Calculated properties

Au2BrI (R3m); DFT-PBEsol; ΔH_f 0.0 eV per atom